{"formula": "triclinic Ga2InP2As", "sg": "#1", "xc": "DFT (r2SCAN)", "volume per atom [A^3/atom]": 22.8}
{"formula": "rhombohedral OsCsF6", "sg": "#148", "case": "uniaxial strain ∥ [1-100]: -1.5%", "xc": "hybrid DFT (HSE06)", "calculated energy band gap [eV]": 3.71}
{"formula": "tetragonal SnPdCa", "sg": "#129", "case": "lattice fixed to that of CaNiSn", "xc": "DFT (LDA)", "DOS within ~0.2 eV of E_F [states/eV per atom]": 0.588}
{"formula": "monoclinic WP2", "sg": "#12", "case": "uniaxial strain ∥ [100]: +1.5%", "xc": "DFT (r2SCAN)", "lowest Γ-point phonon frequency excluding acoustic modes (imaginary reported as negative) [cm^-1]": 135.1}